{"formula": "the reaction Mo((CH3)3CN)2Cl2* → Mo((CH3)3CN)Cl2* + (CH3)3CN* on Mo(110) precovered with 24.0 B per nm²", "case": "1.75 nm² cell", "xc": "rev-vdW-DF2", "remark": "this method missed its lab check on clean surfaces' barriers; an adsorbed state may be short-lived; the barrier may be far too high, as the path may not begin at the reactant's lowest pose; the search may have missed a lower arrangement of the layer", "intrinsic activation energy of the surface step, from the adsorbed reactant [eV]": 2.33}
{"formula": "dissociation of adsorbed RhF6 into adsorbed RhF5 and F on B-precovered Rh(111) (23.8 B atoms per nm²)", "case": "1.01 nm² cell", "xc": "optB88-vdW//rev-vdW-DF2", "remark": "the same calculation in rev-vdW-DF2 missed its lab check on clean surfaces' barriers; the surface itself rearranges; the layer rearranges into a lower form than its reference; an adsorbed state may be short-lived; the layer has a lower arrangement that the search missed; counts from the reactant's rearranged layer", "intrinsic activation energy of the surface step, from the adsorbed reactant [eV]": 0.10}